Simulation summary

Crystal; Space group; Functional; Shear modulus [GPa]; Young's modulus [GPa]
CaGa2N2; R-3m, No. 166; r²SCAN; 100; 240
Cs2TiMo3O12; P321; r²SCAN; 6; 17
Mn3Te; Cmcm; r²SCAN; 32; 81
PdZn3; I4/mmm, No. 139; r²SCAN; 45; 121